| Formula | Case | Functional | Remark | Result |
|---|---|---|---|---|
| V_O+H defect, one H occupying the O vacancy, in amorphous In$_{2}$O$_{3}$ (cells of 150 atoms) | E$_{F}$ at the CBM, chemical potentials referenced to ½O$_{2}$ and ½H$_{2}$ | HISS | a learned potential made the glass; not checked against measurements; some of its traps are shallow in r2SCAN, and may ionise in a larger cell | standard deviation of the formation energy over sites, charge state -1 1.02 eV |
| H at an O vacancy site in amorphous In Mg oxide with In and Mg in the atomic ratio 5:1 | E$_{F}$ at the CBM, chemical potentials referenced to ½O$_{2}$ and ½H$_{2}$ | HSE06 hybrid DFT | a learned potential made the glass; not checked against measurements | standard deviation of the formation energy over sites, charge state +1 0.33 eV |
| V_O in a-In-Si-O (In:Si = 5:1) | Fermi level at the conduction band edge, relative to ½O$_{2}$ | HISS | a learned potential made the glass; not checked against measurements; some of its traps are shallow in r2SCAN, and may ionise in a larger cell | standard deviation of the formation energy over sites, charge state 0 0.69 eV |
| chlorine substituting for oxygen in amorphous indium gallium oxide with In:Ga = 1:2 | E$_{F}$ at the CBM, chemical potentials referenced to ½Cl$_{2}$ and ½O$_{2}$ | DD-PBE0 | a learned potential made the glass; not checked against measurements | standard deviation of the formation energy over sites, charge state +1 0.65 eV |